At the TASK level, KFeAgF6 (space group C2) shows a highest spin magnetic moment among all atomic sites of 4.344 μB.
At the DFT-LDA level, a (11-20)-oriented RbZnP surface (space group P-6m2) (8.1 Å film) shows an electron affinity of 2.3 eV.
At the HISS+SOC level, a (010)-oriented LaInO3 surface (space group P21/m) (8.2 Å film) shows an electron affinity of 1.9 eV.
According to r2SCAN+SOC, a (100)-oriented ScAlGe surface (space group P4/nmm) (7.7 Å film) has a WF of 3.8 eV.
At the r²SCAN level, neutral oxygen in an interstitial position (O_{i}) in Sr2AgGeSi2 (space group Fmmm) (24-atom cell) (remark: doubtful: the average over energy may be far from the value at the Fermi level itself, and can even change the other way) shows a density of states within about 0.4 eV of the Fermi energy of 0.214 states/eV per atom.
At the GGA-PBEsol level, a (11-20)-oriented Ca2LaBiO6 surface (space group R-3) (6.0 Å film) shows an electron affinity of 4.3 eV.
According to r2SCAN-L, a zinc atom occupying a silicon lattice site (Zn_{Si}) in A15 W3Si (1 in 8) has a density of states within about 0.4 eV of the Fermi energy of 0.429 states/eV per atom.
According to HSE, a (110)-oriented HgZnSe2 surface (space group I-42d) (8.3 Å film) has an electron affinity of 4.2 eV.
At the r²SCAN level, CaGa2P2O7 (space group R32) shows an average electron effective mass of 1.08 mₑ.
At the HSE12 level, TaRhZn2 (space group Cmm2) shows a density of states within about 0.4 eV of the Fermi energy of 0.214 states/eV per atom.
At the GGA-PBEsol level, a niobium atom occupying an iron lattice site (Nb_{Fe}) in full-Heusler FeCo2Ga (1 in 8) (remark: doubtful: the average over energy may be far from the value at the Fermi level itself, and can even change the other way) shows a density of states within about 0.4 eV of the Fermi energy of 0.520 states/eV per atom and a spin polarization near EF of -12.14 %.
According to HSE, a (110)-oriented monoclinic wolframite ScNbO4 surface (3.7 Å film) has an ionization potential of 8.0 eV.
At the r²SCAN level, a (11-20)-oriented Co2PdNi surface (space group P-6m2) (3.8 Å film) shows an average distance from each atom to its closest neighbor of 2.375 Å, a film thickness (nucleus to nucleus) of 2.831 Å and a minimum interatomic distance of 2.209 Å.
At the SevenNet-0 (machine-learned potential) level, a (110)-oriented RuRh2NiAl4 surface (space group P4mm) (4.2 Å film) shows a surface energy per unit area of 1.8 J/m2.
According to MACE-MPA-0 (machine-learned potential), a neutral zirconium-on-gold antisite (Zr_{Au}) (site 1 of 2) in Zr3Ti3Au2 (space group Pmm2) (32-atom cell, from the pure elements) has a defect formation enthalpy ΔHf of 1.8 eV.
According to DFT-LDA, an iodine atom occupying a tellurium lattice site (I_{Te}) (site 1 of 3) in Mo4Se5Te3 (space group P1) (1 in 6) (remark: doubtful: it includes the strain energy of another functional's geometry) has a substitution energy of 0.6 eV.